initially bare Si(100), with buckled dimers (p(2×2)), then modified (added HCl: 5.1 per nm²), recoil ejection of SiHCl from the surface, kick along the outward normal to the group SiHCl as a whole, which has 2 Si-Si bonds to the surface and whose Si lies 1.93 Å below the highest atom, 1.18 nm² cell at 0 K by DFT (r2SCAN) (remark: on a coarse k-mesh that may miss the band edges) => computed initial band gap of the slab (before the kick) 1.68 eV
(100) face of Si0.5Ge0.5 with a dimer reconstruction of 2×1 periodicity and one chemisorbed chlorine per dimer atom, recoil ejection of Cl from the surface, kick along the outward normal to the Cl atom, which has 1 Cl-Ge bond to the surface and is outermost, 1.22 nm² cell at 0 K by DFT (r2SCAN) (remark: on a coarse k-mesh that may miss the band edges) => computed initial band gap of the slab (before the kick) 1.51 eV
alpha-cristobalite SiO2 (101) (chlorine coverage: 4.9 atoms/nm²), recoil ejection of O from the surface, kick along the outward normal to the O atom, which has 2 O-Si bonds to the surface and lies 1.87 Å below the highest atom, 1.63 nm² cell at 0 K by DFT (r2SCAN) (remark: on a coarse k-mesh that may miss the band edges) => computed initial band gap of the slab (before the kick) 6.90 eV
Si3N4 (amorphous, rearranged, with NH2 and NH), recoil ejection of Si(NH2) from the surface, kick along the outward normal to the group Si(NH2) as a whole, which has 3 Si-N bonds to the surface and whose Si lies 2.25 Å below the highest atom, 1.16 nm² cell at 0 K by DFT (r2SCAN) (remark: a learned potential made the glass; on a coarse k-mesh that may miss the band edges) => computed initial band gap of the slab (before the kick) 4.21 eV